Simulation summary

- InGaAsSb (R3m), +1.2% biaxial strain in the (0001) plane: DFT (PBE) lowest Γ-point phonon frequency excluding acoustic modes (imaginary reported as negative) 40.66 cm^-1
- Cu₂O (Pn3̄m, no. 224), +1.5% uniaxial strain along [110]: DFT (PBEsol) lowest Γ-point phonon frequency excluding acoustic modes (imaginary reported as negative) 61.47 cm^-1